initially bare rutile GeO2(110), after replacing 8.4 O per nm² by S, 1.07 nm² surface cell by r²SCAN+rVV10 (remark: a rebuilt layer, which a real surface needn't reach; sensitive to the slab's thickness) -> average Bader charge, before surface modification, on surface Ge atoms that receive 1 added S 2.53 e, ⟨q_Bader⟩ after modification, surface Ge coordinated by 1 added S 2.30 e, initial mean bond distance to back-bonded O neighbors, intact bonds, for surface Ge that takes up 1 added S 1.883 Å, ⟨d(Ge–O)⟩ of the intact back bonds after modification for surface Ge bonded to 1 of the added S atoms 1.860 Å